At the optB88-vdW level, K₈Na₃Tl₁₃ [R3̄m, No. 166] (remark: doubtful: it includes the strain energy of another functional's geometry) shows a formation energy of -0.2 eV per atom.
At the DFT (LDA) level, Rb₂YScS₄ [P3̄m1, No. 164] (remark: doubtful: it includes the strain energy of another functional's geometry) shows a formation energy of -1.9 eV per atom.
According to DFT-PBEsol, BaCaPtAl [R3m, No. 160] has a formation energy of -0.6 eV per atom.
According to SevenNet-l3i5 (machine-learned potential), LaAuSn [P6₃mc, No. 186] has a formation energy of -0.9 eV per atom.